Ir(111) with no preadsorbed species, band of the antisymmetric C-H stretch of CH2 bonded to C and Ir (one mode per cell) at the reacting site before the step Et* + H* → C2H6 (earlier: C2H6 dissociates at a bond to H), A_cell = 1.0 nm²; GGA-PBEsol; ⟨d⟩ of the stretching bonds 1.103 Å
a-InGaZnO (In:Ga:Zn = 1:1:2), Zn atom (bonded to 4 O at 1.87 to 2.01 Å), quenched sample no. 7, free of defects; r²SCAN (remark: such values missed their lab check; a learned potential made the glass); electric quadrupole interaction constant C_Q(⁶⁷Zn) -23.1 MHz; EFG asymmetry parameter η 0.52
a-SiO2 with 1.4 free OH/nm², recoil ejection of Si(OH) from the surface, 1.45 nm² cell, 0 K, one simulation of a 20.29 eV kick along the outward normal to the whole Si(OH) unit, which is anchored by 3 Si-O bonds and whose Si sits 1.05 Å below the top atom; r²SCAN molecular dynamics (remark: a learned potential made the glass); angle between the SiO2(OH) velocity and the surface normal at the moment of escape 39 °; in-plane COM kinetic energy of the outgoing SiO2(OH) as it escapes the surface 0.82 eV; rotation-vibration kinetic energy of the SiO2(OH) fragment as it breaks free of the surface 2.00 eV; kinetic energy of the substrate when the SiO2(OH) group clears the surface 2.06 eV; maximum substrate atom displacement at the moment of SiO2(OH) escape 1.86 Å
bare GaN(10-10), ordered monolayer of the carboxylic acid C5H10O2 (R-COOH → RCOO* + H*, R = butyl, H* on a surface anion), 2.43 molecules per nm², 2 per cell; optB88-vdW on rev-vdW-DF2 geometries (remark: this kind of calculation missed its lab check; such changes were mostly too negative); ΔΦ (vacuum level shift, no band bending) -1.36 eV
[Rh(C3H4N2)(H2O)5]3+ (solvent: water), octahedral, singlet, ligand bound by 1 ring N, protonated at ring N; ligand, in any protonation state: imidazole; B3LYP-D4/C-PCM with no outer waters; O-H bond distance (most positive H) 0.976 Å; zero-point energy 539.0 kJ mol⁻¹; Rh coordination number 6
α-Al2O3 (R-3c), C on Al's site next to Y on Al's site, charge +1, atom: Y with 6 O at 1.99 to 2.38 Å and 1 C at 3.12 Å, part of the defect; r²SCAN; net Bader charge on Y in the ground state 2.18 e
beta-Ga2O3 (C2/m), S on O's site next to Zn on Ga's site, charge +1, on the O site with 3 Ga at 1.84 to 1.94 Å and the Ga site with 6 O at 1.94 to 2.07 Å, atom: S with 1 O at 1.71 Å, 2 Ga at 2.24 to 2.38 Å and 1 Zn at 2.65 Å, part of the defect; PBEsol ΔSCF on r²SCAN geometries (remark: such values missed their lab check, which had only other elements); S 2p BE shift referenced to the sulfur-on-oxygen defect with charge 0 2.35 eV
pristine TiN(100), C atom (in C12H29N3Ta; bonded to 3 H and C; one of 7 alike) of the adsorbed product of the step Ta(NtBu)(NEt2)3 → Ta(NtBu)(NEt2)2* + NEt2*, adsorption density 0.86 nm⁻²; PBEsol ΔSCF on r²SCAN+rVV10 geometries (remark: its lab check passed, but had no case like this; the product may have lower forms; the hole is probably overscreened in this small cell); C 1s binding energy (referenced to the Fermi level, calibrated to one measured line) 285.64 eV
H-terminated Si(100)-(2×1) (one H per dimer atom), band of the N-C stretch of CH2 bonded to C and N (mixed with the rock of CH3 bonded to C; the higher in wavenumber of 2 such; one mode per cell) at the reacting site after the step Si-H* + Hf(NEt2)4 → Si-Hf(NEt2)3* + HNEt2, A_cell = 1.2 nm²; rev-vdW-DF2 (remark: not checked against measurements; the product may have lower forms); IR intensity per cell with the field normal to the surface 0.1 km/mol
Ru (P63/mmc, hexagonal), B adatom on the (0001) surface, B at the square-microfacet, close-packed A step of an unreconstructed (01-19) surface (A and B steps alternate, terraces 10.5 Å wide on average), one B per 8.1 Å of step edge, with 2 Ru neighbours at the step foot and 2 at the step edge; GGA-PBEsol; vertical position with respect to the bulk-terminated step edge (positive upward) -0.57 Å; lateral distance from the unrelaxed step edge (positive towards the lower terrace) 1.43 Å; minimum B-Ru distance 2.08 Å
surface reaction CH3CH(CH3)N_ads → CH3C(CH3)N_ads + H_ads on NiSi(010) terminated by both Ni and Si atoms (axis convention b < a < c); optB88-vdW//rev-vdW-DF2 (remark: not checked against measurements); reaction energy at infinite separation of the adsorbed species 0.19 eV
baddeleyite (ZrO2), Cl-for-O substitution complexed with a Ta-for-Zr substitution, charge -1, spin 1/2, on the O site with 3 Zr at a mean 2.09 Å, about C1 symmetry, nucleus: Zr with 7 O at 2.07 to 2.30 Å, 3.39 Å from the atom with the most spin; DD-PBE0 on HSE06 geometries (remark: hardly checked against measurements for such a metal; this charge is never the stable one; the isotropic part lacks core polarization); Zr-91 spin-dipolar hyperfine constant A_dip (A∥ = A_iso + 2A_dip) 0.60 MHz
Ru(C6H6)(chd) adsorbed on Al/Ru-terminated RuAl(110), chd: 1,3-cyclohexadiene; r²SCAN+rVV10//rev-vdW-DF2 (remark: the same calculation in rev-vdW-DF2 missed its lab check; the slab's lower magnetic state isn't used); energy of adsorption (negative = exothermic) -1.27 eV; formation energy (reference species: Ru(s), CH4(g), H2(g)) 14.15 eV
an extra Cl atom in amorphous Ru70Ta30, in one cell, at the most stable site, with nearby atoms Ru 2.34, Ru 2.38, Ta 2.46, Ta 2.49, Ru 2.84 Å away, without zero-point energy; PBEsol on rescaled r²SCAN geometries (remark: not checked against measurements; a learned potential made the glass); solution energy E_sol at the lowest-energy site (per atom, referenced to Cl2 gas) 0.43 eV
bare AlSb(110), reaction PH2C(CH3)3(g) → PHC(CH3)3* + H* (dissociative adsorption; PHC(CH3)3 goes to the Al atom and H to the Sb atom) at two bonded surface atoms (bare Al and bare Sb), lateral cell area of 1.61 nm²; transition-state theory on rev-vdW-DF2//r²SCAN+rVV10 (remark: r2SCAN+rVV10 missed its lab check on barriers); base-10 logarithm of the rate constant (s⁻¹) at 400 °C, with the adsorbed state as the initial state 2.7; base-10 logarithm of the rate constant (s⁻¹) at 550 °C, with the adsorbed state as the initial state 4.6; base-10 logarithm of the rate constant (s⁻¹) at 700 °C, with the adsorbed state as the initial state 5.9
antiparallel bilayer of GaSe-type AlSe sliding from AbbA BaaB to AbbA CbbC stacking, stacking written from the bottom layer up, anion sites capitalized; rev-vdW-DF2 (remark: not checked against measurements); lattice constant a (taken from the isolated layer and kept fixed) 3.755 Å